Calculated properties

B4P3As (space group P3m1), under +2.4% shear between [11-20] and [1-100]; PBEsol; static dielectric constant ε_0 9.5
TlSe-type InGaSe2 (space group I4/mcm), started as I4cm; MACE-MPA-0 (machine-learned potential); atomic volume 28.4 Å3/atom
Pb2Zn3Se5 (space group R3m), at p = 3 GPa; PET-OMAD-S+D3(BJ) (machine-learned potential); atomic volume 25.0 Å3/atom
Pd3Ni7 (space group C2/m); EAM (force field); isotropic shear modulus μ (Hill approximation) 56.21 GPa; Young's modulus (Voigt–Reuss–Hill average) 149.9 GPa; ν_H 0.334; aggregate compressional wave velocity V_P 4.771 km/s; S-wave velocity of the polycrystalline material 2.384 km/s; Debye characteristic temperature from elastic data 345.3 K
Ca3Mg2Au2P4 (space group P-3m1); PBEsol; atomic volume 20.7 Å3/atom
Ta4RhSn (space group I422); HSE06; near-Fermi-level density of states (DOS, window half-width ≈ 0.2 eV) 0.660 states/eV per atom; c11 207.6 GPa; c12 281.2 GPa; c13 149.8 GPa; c33 348.2 GPa; c44 2.56 GPa
C4H2N4S4 (space group C2/c), at p = 1.5 GPa; DD-RSH-CAM; calculated band gap E_g 5.70 eV
PbCd2SeTe2 (space group P3m1), at p = 2 GPa; HSE06; a-axis lattice constant 4.499 angstrom; lattice constant c 23.84 angstrom; mass density 6.088 g/cm³; average nearest-neighbor distance ⟨d_NN⟩ 2.784 angstrom; d_min(Te–first shell) 2.766 angstrom; first-shell Te bond distance (max.) 3.196 angstrom